Simulation summary

| formula | system | functional | remark | result |
|---|---|---|---|---|
| W(110), with half a layer of O in threefold hollows (2×1) | surface W atom (bonded to O and 10 W, and to O of the adsorbate; 1.2 Å below the adsorbate-free surface's top heavy atom) beside the adsorbed product of the step MeOH → OMe* + H* (MeOH dissociates at a bond to H), coverage 0.88 per nm² | r²SCAN on r²SCAN+rVV10 geometries | the product may have lower forms | ground-state partial charge on W from Bader analysis 0.65 e; W Bader charge (core-hole state, incl. hole charge) 0.10 e |
| uncovered (110) face of molybdenum | W atom (in C10H24N3W; bonded to 3 N, and to Mo of the surface) of reacted W(NtBu)2(NMe2)2 (split into C10H24N3W (on Mo) and C2H6N (on Mo)), coverage 0.65 × 10¹⁴ cm⁻² | r²SCAN on r²SCAN+rVV10 geometries | other products may be lower | ground-state partial charge on W from Bader analysis 1.44 e; W Bader charge (core-hole state, incl. hole charge) 1.02 e; Bader electron gain ΔN of the adsorbate in response to core ionization (overestimates the transferred charge) 1.14 |